Calculated properties

Formula & System & Theory & Remark & Result \\
\hline
amorphous Ga-Zn oxide (Ga:Zn = 1:5) & Zn atom (bonded to 3 O; 3.53 Å from the defect) at an O vacancy holding one H (charge +1; as H on metal; the missing O was bonded to 1 Ga and 3 Zn; nearest metals Ga at 1.8 Å, Zn at 2.0 Å, Zn at 2.5 Å, Zn at 2.7 Å and Ga at 3.2 Å) & r²SCAN & such values missed their lab check; a learned potential made the glass & C_Q (e²qQ/h) of ⁶⁷Zn 58.3 MHz; electric field gradient asymmetry parameter 0.11 \\
amorphous In-Ga-Zn oxide (In:Ga:Zn = 1:1:2) & Zn atom (bonded to 4 O at 1.92 to 2.06 Å), defect-free, quenched sample 8 & r²SCAN & such values missed their lab check; a learned potential made the glass & C_Q (e²qQ/h) of ⁶⁷Zn 14.7 MHz; electric field gradient asymmetry parameter 0.26 \\
amorphous In-Zn oxide (In:Zn = 2:1) & Zn atom (bonded to 4 O; 2.61 Å from the defect) at interstitial H (charge -1; as a hydroxyl; nearest metals In at 2.4 Å, In at 2.5 Å, In at 2.6 Å, Zn at 2.6 Å and In at 2.9 Å) & r²SCAN & such values missed their lab check; a learned potential made the glass; the structure isn't a minimum in HSE06; it may ionize in a larger cell; metals trap two of the electrons, and in HSE06 such forms are almost never as stable as charge +1; includes a lasting rearrangement of the glass; the sign means little, as η is near 1 & C_Q (e²qQ/h) of ⁶⁷Zn 15.7 MHz; electric field gradient asymmetry parameter 0.91 \\
amorphous In-Zn oxide (In:Zn = 1:3) & Zn atom (bonded to 4 O; 3.77 Å from the defect) at an O vacancy (charge +2; the missing O was bonded to 1 In and 3 Zn; nearest metals Zn at 2.1 Å, Zn at 2.1 Å, In at 2.5 Å, Zn at 2.8 Å and In at 3.3 Å) & LAK on r²SCAN geometries & such values missed their lab check; a learned potential made the glass & C_Q (e²qQ/h) of ⁶⁷Zn -25.9 MHz \\
amorphous Ga-Zn oxide (Ga:Zn = 1:1) & Zn atom (bonded to 4 O; 3.11 Å from the defect) at interstitial H (charge -1; as H on metal; nearest metals Ga at 1.6 Å, Zn at 2.2 Å, Ga at 2.5 Å, Zn at 2.9 Å and Zn at 3.0 Å) & LAK on r²SCAN geometries & such values missed their lab check; a learned potential made the glass; usually not the lowest form at this charge & C_Q (e²qQ/h) of ⁶⁷Zn 18.6 MHz \\
amorphous gallium zinc oxide with an atomic Ga:Zn ratio of 2:1 & Zn atom (bonded to 4 O; 3.25 Å from the defect) at interstitial H (charge +1; as a hydroxyl; nearest metals Ga at 2.5 Å, Zn at 2.6 Å, Ga at 3.2 Å, Zn at 3.3 Å and Ga at 3.3 Å) & HSE06 on r²SCAN geometries & such values missed their lab check; a learned potential made the glass; includes a lasting rearrangement of the glass; the sign means little, as η is near 1 & C_Q (e²qQ/h) of ⁶⁷Zn 13.1 MHz \\
amorphous indium zinc oxide with an atomic In:Zn ratio of 1:5 & Zn atom (bonded to 4 O; 3.38 Å from the defect) at interstitial H (charge +1; as a hydroxyl; nearest metals Zn at 2.3 Å, Zn at 2.4 Å, Zn at 2.5 Å, Zn at 2.5 Å and Zn at 2.8 Å) & HSE06 on r²SCAN geometries & such values missed their lab check; a learned potential made the glass & C_Q (e²qQ/h) of ⁶⁷Zn 14.2 MHz \\
amorphous mixed oxide of indium, gallium and zinc in the atomic proportions 1:3:6 & Zn atom (bonded to 4 O; 3.88 Å from the defect) at interstitial H (charge -1; as a hydroxyl; nearest metals Ga at 2.3 Å, Zn at 2.3 Å, Zn at 2.6 Å, Zn at 2.7 Å and Zn at 2.8 Å) & r²SCAN & such values missed their lab check; a learned potential made the glass; metals trap two of the electrons, and in HSE06 such forms are almost never as stable as charge +1; the sign means little, as η is near 1 & C_Q (e²qQ/h) of ⁶⁷Zn 20.7 MHz; electric field gradient asymmetry parameter 0.97 \\
amorphous gallium zinc oxide with an atomic Ga:Zn ratio of 1:2 & Zn atom (bonded to 4 O; 3.58 Å from the defect) at an O vacancy (charge +2; the missing O was bonded to 1 Ga and 3 Zn; nearest metals Zn at 2.3 Å, Zn at 2.8 Å, Zn at 3.3 Å, Zn at 3.3 Å and Zn at 3.6 Å) & LAK on r²SCAN geometries & such values missed their lab check; a learned potential made the glass; includes a lasting rearrangement of the glass & C_Q (e²qQ/h) of ⁶⁷Zn 37.3 MHz \\
amorphous In-Zn oxide (In:Zn = 1:2) & Zn atom (bonded to 4 O; 3.38 Å from the defect) at interstitial H (charge -1; as a hydroxyl; nearest metals Zn at 2.5 Å, Zn at 2.7 Å, In at 2.8 Å, Zn at 2.8 Å and In at 3.1 Å) & r²SCAN & such values missed their lab check; a learned potential made the glass; it may ionize in a larger cell; metals trap two of the electrons, and in HSE06 such forms are almost never as stable as charge +1; includes a lasting rearrangement of the glass & C_Q (e²qQ/h) of ⁶⁷Zn 27.8 MHz; electric field gradient asymmetry parameter 0.53 \\
amorphous mixed oxide of indium, gallium and zinc in the atomic proportions 2:1:3 & Zn atom (bonded to 4 O at 1.90 to 2.06 Å), sample 3, generated by quenching, no defect introduced & r²SCAN & such values missed their lab check; a learned potential made the glass & C_Q (e²qQ/h) of ⁶⁷Zn 38.3 MHz; electric field gradient asymmetry parameter 0.33 \\